{"compound": "TaNb2CN2", "space_group": "P-6m2", "system": "Zr substituting for Nb (next to 3 C and 3 N), 1 in 16", "method": "PBEsol", "substitution energy E_sub [eV]": -0.6}
{"compound": "CoRh3As4P4", "space_group": "P1", "method": "HSE06", "ρ_calc [g/cm^3]": 7.109, "avg. NN distance r_NN [Å]": 2.286, "a-axis length [Å]": 5.857, "b [Å]": 5.851, "lattice parameter c [Å]": 5.899, "mean interatomic distance between rhodium and its 7 nearest neighbouring atoms [Å]": 2.440}
{"compound": "VAu6Cu", "space_group": "Pmmm", "system": "neutral Au vacancy (site 2 of 4), 32-atom cell", "method": "PBEsol", "density of states within about 0.4 eV of the Fermi energy [states/eV per atom]": 0.697, "total spin magnetic moment of the cell [Bohr magnetons]": 0.000, "maximum local spin moment [Bohr magnetons]": 2.499}
{"compound": "Pd8AuSn2", "space_group": "Immm", "system": "(001) surface plane, 6.0 Å thick layer", "method": "r2SCAN", "density of states within about 0.2 eV of the Fermi energy [states/eV per atom]": 0.787}
{"compound": "TiS3", "space_group": "Cmcm", "method": "HISS", "average electron effective mass [m0]": 0.72}
{"compound": "Ca2Pd3Sb4", "space_group": "I4/mmm", "system": "neutral calcium monovacancy (VCa) (12-fold site), 36-atom cell, chemical potentials of the pure elements", "method": "SevenNet-0 (machine-learned potential)", "E_f [eV]": 2.6}
{"compound": "Rb2CaCl2I2", "space_group": "I4/mmm", "system": "(100) surface, 5.3 Å film", "method": "HSEsol", "ionization energy [eV]": 6.5}
{"compound": "Na2UO3", "space_group": "C2/m", "system": "(010) surface plane, 10.2 Å thick layer", "method": "HSE06", "theoretical band gap [eV]": 0.9}
{"compound": "YNiGe", "space_group": "Pnma", "system": "neutral interstitial boron (B(i)), 24-atom cell, chemical potentials of the pure elements", "method": "HSE06", "remark": "doubtful: it includes the strain energy of another functional's geometry", "E_f [eV]": 1.1}
{"compound": "Ba2SrCl6", "space_group": "Immm", "method": "PBEsol", "Debye temperature derived from elastic moduli [K]": 209.2}
{"compound": "V3Cr2Al2", "space_group": "R-3m", "system": "neutral Al-on-V antisite (next to 6 Al, 4 Cr and 4 V), 28-atom cell, from the pure elements", "method": "PBEsol", "E_f [eV]": -0.1}
{"compound": "Nb5Cr4Al", "space_group": "P4/mmm", "method": "SevenNet-0 (machine-learned potential)", "cell volume per atom [Å^3/atom]": 15}
{"compound": "MgAc2O4", "space_group": "I4/mmm", "system": "neutral magnesium monovacancy (VMg), 35 atoms per supercell", "method": "r2SCAN", "remark": "doubtful: the result may have an error that comes from the set-up or the analysis", "mean outward displacement of first-shell atoms from the defect site [Å]": 0.018}
{"compound": "Mg2CuGa8", "space_group": "Cmmm", "system": "tin replacing gallium (SnGa) (site 2 of 3), 1-in-24 replacement", "method": "mBEEF", "remark": "doubtful: it includes the strain energy of another functional's geometry", "substitution energy E_sub [eV]": 0.4}
{"compound": "La2AgAs", "space_group": "Cmcm", "system": "(110) surface plane, 8.0 Å thick layer", "method": "HSE06", "remark": "doubtful: it includes the strain energy of another functional's geometry", "specific surface energy [J/m²]": 0.9}
{"compound": "Cs3Au2Br", "space_group": "P4/mmm", "system": "(101) surface plane, 8.0 Å thick layer", "method": "r2SCAN", "specific surface energy [J/m²]": 0.3}